Simulation summary

ZrSnS2Se2, sheet, -1% biaxial strain in its plane; RPBE; density of states within about 0.2 eV of the Fermi energy 0.143 states/eV per atom
rhombohedral Na2CdSe2O6 (R-3m); PBE+D3(BJ) (remark: doubtful: it includes the strain energy of another functional's geometry); formation energy from the elements -1.2 eV per atom
tetragonal TiNbN2 (P4/mmm), +0.8% uniaxial deformation along [001]; DFT (PBEsol); average strain perpendicular to the loading direction -0.143 %
orthorhombic CoAgSi2 (Pmn21), P = 6 GPa; DFT (PBEsol); first-shell Ag bond distance (max.) 3.063 Å; relative change in volume ΔV/V0 -3.840 %